Simulation summary

iron(II) sulfite in R-3 was studied in HSE06, where its calculated least direct gap equals 4.06 eV.